Calculated properties

Formula	Symmetry	Method	Result
Rb2PdC2	P-3m1	r2SCAN meta-GGA	density 3.78 g/cm³; formation energy with respect to competing phases -14 meV/atom; cohesive energy Ec 4.21 eV per atom
Fe2Se3	Cmc21	r2SCAN meta-GGA	density 4.72 g/cm³; cohesive energy Ec 3.69 eV per atom
Rb4Fe4O7F2	P321	r2SCAN meta-GGA	density 3.61 g/cm³; formation energy with respect to competing phases 36 meV/atom; cohesive energy Ec 4.52 eV per atom
TiPd2	P6422	DFT (PBE)	density 9.30 g/cm³; formation energy with respect to competing phases 31 meV/atom; cohesive energy Ec 4.84 eV per atom; total DOS at the Fermi energy 1.04 per eV per atom
Cs2TlSrBr5	P21/m	r2SCAN meta-GGA	density 4.39 g/cm³; formation energy with respect to competing phases 44 meV/atom; cohesive energy Ec 3.22 eV per atom
GeSbH4Cl3	P1	r2SCAN+D4	density 2.76 g/cm³; formation energy with respect to competing phases 72 meV/atom
silver hexathiohypodiphosphate	P-31m	r2SCAN+D4	density 4.23 g/cm³; formation energy with respect to competing phases 76 meV/atom
IrPt2Zn5	Pnma	r2SCAN+rVV10	density 13.68 g/cm³; cohesive energy Ec 3.93 eV per atom; total DOS at the Fermi energy 0.342 per eV per atom
Y4Th3Te12	C2/m	r2SCAN+rVV10	density 6.08 g/cm³; cohesive energy Ec 5.01 eV per atom
MgCoNi2B2	P62	r2SCAN meta-GGA	density 6.31 g/cm³; cohesive energy Ec 5.03 eV per atom; total DOS at the Fermi energy 0.318 per eV per atom
Ra2AcAgCu2O7	Pmmm	r2SCAN meta-GGA	density 8.63 g/cm³; cohesive energy Ec 4.70 eV per atom; total DOS at the Fermi energy 0.20 per eV per atom
orthorhombic zinc tin nitride	Pna21	r2SCAN meta-GGA	density 6.52 g/cm³; formation energy with respect to competing phases -69 meV/atom